AuKS$_3$ (C2/c) / GGA-PBEsol / harmonic average of the effective mass of holes over crystal directions 1.169 m₀
PdIrLa$_2$ (P4/mmm), (110) slab, film 7.6 angstroms in thickness / HSEsol / calculated band gap 0.00 eV